Calculated properties

Y₃Sc₂AlN₆ [Cmmm] by SG4 => volume per atom 13 Å^3/atom
ordered RbNa₀.₅Li₀.₅ZnO₂ [Cm] by r²SCAN => volume per atom 15 Å^3/atom
TaPtSe₃Te [Cm], (100) in-plane biaxial strain of -3.6% by r²SCAN+D3(BJ) => volume per atom 23 Å^3/atom
LiAuTe [F4̄3m] by PET-MAD-S 1.6 (machine-learned potential) => volume per atom 22 Å^3/atom